DFT results

Q: What does harmonic transition-state theory on rev-vdW-DF2 give for the surface reaction SiBr3N(CH3)2(ads) → SiBr2N(CH3)2(ads) + Br(ads) on ScSi(010) with mixed Sc/Si termination (c < a < b) (remark: this method missed its lab check on barriers; it probably has a faster way to split; no saddle, as the path falls straight to the products; a reactant or product has no intact minimum; further bonds break past the saddle)?
A: The log10(k_rev/s⁻¹) at 300 °C, per site at unit coverages is -9.2.

Task: estimate the harmonic transition-state theory on RPBE//rev-vdW-DF2 result for H atom transfer from adsorbed CH3CH2CH3 to the Al-terminated Ni2Al3(10-11) surface, leaving CH3CHCH3*.
Answer: log10(k_rev/s⁻¹) at 300 °C, per site at unit coverages 1.0 and log10 of the reaction probability per incident gas molecule at 300 °C -14.0

Task: estimate the harmonic transition-state theory on RPBE//rev-vdW-DF2 result for the reaction SiH3Cl* → SiH2Cl* + H* on Si-terminated IrSi(011) (axes b < a < c) precovered with 2.5 CH2CHCH2 per nm² (supercell area of 1.57 nm²) (remark: the layer rearranges into a higher form than its reference, and a lower one may exist; DFT didn't follow the whole path).
Answer: log10(k_rev/s⁻¹) at 300 °C, per site at unit coverages -7.9 and base-10 logarithm of the reaction probability per incident gas molecule at 300 °C, if not blocked by the layer -14.6

Q: What does harmonic transition-state theory on r2SCAN+rVV10//rev-vdW-DF2 give for the elementary step SiI3N(C(CH3)(NCH(CH3)2))(CH(CH3)2)(ads) → iPr-amd(ads) + SiI3(ads) on NiSi(010) with Ni/Si termination, indexed with axes b < a < c (iPr-amd: N,N'-diisopropylacetamidinate) (remark: the same calculation in rev-vdW-DF2 missed its lab check on barriers; an adsorbate has partly split; the surface itself rearranges; a lower path, on which other bonds change too, may exist; only an estimate, as no saddle converged; further bonds break past the saddle)?
A: The log10(k_rev/s⁻¹) at 300 °C, per site at unit coverages is -19.1.

Q: What does harmonic transition-state theory on rev-vdW-DF2 give for the reaction Ru(cymene)* → Ru(cyclo[C(C(CH3)2)CHCHC(CH3)CHCH])* + H* on Ru(0001) (cymene: p-cymene) (remark: this method missed its lab check on barriers; an adsorbate's ring lies on the surface, and has nearly left its metal)?
A: The log10(k_rev/s⁻¹) at 300 °C, per site at unit coverages is 1.1.

Q: What does harmonic transition-state theory on r2SCAN+rVV10//rev-vdW-DF2 give for SiBr2CH3(a) → SiBrCH3(a) + Br(a) on the Mo(110) facet (remark: the same calculation in rev-vdW-DF2 missed its lab check on barriers; further bonds break past the saddle)?
A: The log10(k_rev/s⁻¹) at 300 °C, per site at unit coverages is -8.1.

Q: What does harmonic transition-state theory on rev-vdW-DF2 give for the reaction Rh(MeCp)(chd)* + H* → Rh(chd)* + MeCpH* on Rh(211) (MeCpH: 1-methylcyclopentadiene, chd: 1,3-cyclohexadiene) (remark: this method missed its lab check on barriers; the saddle is only one stage's, and another may be higher; a lower path, on which other bonds change too, may exist; DFT didn't follow the whole path)?
A: The log10(k_rev/s⁻¹) at 300 °C, per site at unit coverages is -10.2.

Task: estimate the harmonic transition-state theory on RPBE//rev-vdW-DF2 result for the reaction Si3H8* → SiH3SiH2* + SiH3* on Si-terminated PtSi(011) (axes b < a < c) precovered with 3.8 CH3 per nm² (1.58 nm² cell).
Answer: log10(k_rev/s⁻¹) at 300 °C, per site at unit coverages -6.2 and base-10 logarithm of the reaction probability per incident gas molecule at 300 °C, if not blocked by the layer -15.9

Task: estimate the harmonic transition-state theory on RPBE//rev-vdW-DF2 result for the reaction SiH4* → SiH3* + H* on Si-terminated Mo3Si(110) precovered with 8.9 Si per nm² (1.35 nm² cell).
Answer: log10(k_rev/s⁻¹) at 300 °C, per site at unit coverages 0.8 and log10 of the reaction probability per incident gas molecule at 300 °C -7.8

Task: estimate the harmonic transition-state theory on rev-vdW-DF2 result for the reaction SiHCl3* → SiHCl2* + Cl* on Ni-terminated δ-Ni2Si(100) (axes b < a < c) precovered with 2.9 CH2CHCH2 per nm² (1.05 nm² cell) (remark: this method missed its lab check on clean surfaces' barriers; the barrier may be too high, as the path starts above the reactants' lowest state; the layer rearranges into a higher form than its reference, and a lower one may exist).
Answer: log10(k_rev/s⁻¹) at 300 °C, per site at unit coverages 3.6 and base-10 logarithm of the reaction probability per incident gas molecule at 300 °C, if not blocked by the layer -2.3

Q: What does harmonic transition-state theory on r2SCAN+rVV10//rev-vdW-DF2 give for the decomposition of chemisorbed or physisorbed SiFN(CH3)2 to surface-bound SiN(CH3)2 and F on Co/Si-terminated CoSi2(110) (remark: the same calculation in rev-vdW-DF2 missed its lab check on barriers)?
A: The log10(k_rev/s⁻¹) at 300 °C, per site at unit coverages is 3.5.

Task: estimate the harmonic transition-state theory on optB88-vdW//rev-vdW-DF2 result for the reaction Mo(CO)6* → Mo(CO)5* + CO* on Si-terminated Mo5Si3(110) (remark: the same calculation in rev-vdW-DF2 missed its lab check on barriers; a ligand is bound by another atom than usual).
Answer: log10(k_rev/s⁻¹) at 300 °C, per site at unit coverages -10.2

Q: What does harmonic transition-state theory on RPBE//rev-vdW-DF2 give for CH3CH2I* → CH2CH2I* + H* on Ir(111) precovered with 1.9 hfac nm⁻² (1.61 nm² cell, hfac: hexafluoroacetylacetonate)?
A: The log10(k_rev/s⁻¹) at 300 °C, per site at unit coverages is 7.3.

Q: What does harmonic transition-state theory on RPBE//rev-vdW-DF2 give for the reaction Al(CH3)3* → Al(CH3)2* + CH3* on Al-terminated RuAl(100) precovered with 13.0 F per nm² (1.07 nm² cell) (remark: the surface itself rearranges; the layer rearranges into a higher form than its reference, and a lower one may exist; an earlier saddle may be higher)?
A: The log10(k_rev/s⁻¹) at 300 °C, per site at unit coverages is 4.4.

Task: estimate the harmonic transition-state theory on optB88-vdW//rev-vdW-DF2 result for the elementary step WOCl4* → WOCl3* + Cl* on the Si termination of tetragonal WSi2(112) at 12.1 nm⁻² O precoverage (supercell area of 1.24 nm²) (remark: the same calculation in rev-vdW-DF2 missed its lab check on clean surfaces' barriers; the surface itself rearranges; the layer rearranges into a higher form than its reference, and a lower one may exist; an adsorbed state may be short-lived; the barrier may be far too high, as the path may not begin at the reactant's lowest pose; may include a further rebuilding of the surface; a lower path, on which other bonds change too, may exist).
Answer: log10(k_rev/s⁻¹) at 300 °C, per site at unit coverages 6.0

Q: What does harmonic transition-state theory on optB88-vdW//rev-vdW-DF2 give for the reaction SiH4* + Cl* → SiH3* + HCl* on Si-terminated TaSi2(10-12) precovered with 9.2 Cl per nm² (1.53 nm² cell) (remark: the same calculation in rev-vdW-DF2 missed its lab check on clean surfaces' barriers; the surface itself rearranges; the layer rearranges into a higher form than its reference, and a lower one may exist; the layer has a lower arrangement that the search missed; the barrier may be too high, as the path starts above the reactants' lowest state; may include a further rebuilding of the surface; the layer is metastable; only an estimate, as no saddle converged)?
A: The log10(k_rev/s⁻¹) at 300 °C, per site at unit coverages is -14.3.